Q: What does DFT (PBE) give for Li2TiO3 (C2/c) (-0.8% biaxial strain in the (001) plane)?
A: The energy difference ΔE with respect to the unstrained lattice is 1.131 meV per atom and the avg. in-plane stress (+ = tension) is -2.132 GPa.